First-principles data

r2SCAN+U run on NaLiUI6 (P-31c, #163) finished: heat of formation = -1.24 eV/atom